DFT results

| compound | symmetry | case | method | remark | energy of the lowest-lying plasmon mode for the most conducting or the mean polarization [eV] |
|---|---|---|---|---|---|
| SrPd | Pm-3m, cubic | wavelength: 633, thickness: 10 | PBE, for the best-conducting or the mean polarisation | - | 9.16 |
| Li8Pt4GaSb3 | P-43m | - | r2SCAN, for the best-conducting or the mean polarisation | above a zero of ε1 at 2.53 eV that is too damped to count | 14.24 |
| Li2CuSn2 | I41/amd, tetragonal | - | r2SCAN, for the best-conducting or the mean polarisation | - | 13.47 |
| Cs4HgC16 | P-3m1, trigonal | wavelength: 633, thickness: 10 | PBEsol, for the best-conducting or the mean polarisation | - | 2.13 |
| Hf3ZnN | Cmcm, orthorhombic | - | r2SCAN+rVV10, for the best-conducting or the mean polarisation | - | 16.96 |
| SrZnSb2 | I4/mmm, tetragonal | - | r2SCAN+rVV10, for the best-conducting or the mean polarisation | - | 13.70 |
| SnNbS2 | P-6m2, hexagonal | - | r2SCAN, for the best-conducting or the mean polarisation | - | 3.96 |
| MoO2 | Pbcn | - | r2SCAN, for the best-conducting or the mean polarisation | - | 12.01 |
| L21 Pd2TiIn | - | - | r2SCAN, for the best-conducting or the mean polarisation | above a zero of ε1 at 1.40 eV that is too damped to count | 12.33 |
| BaPb3Sn2 | P-3m1, trigonal | - | r2SCAN, for the best-conducting or the mean polarisation | - | 11.33 |
| Ni2AlSi3 | C2221 | - | r2SCAN, for the best-conducting or the mean polarisation | - | 20.01 |
| Zr3BeC3 | R3m | wavelength: 633, thickness: 10 | PBE, for the best-conducting or the mean polarisation | - | 19.49 |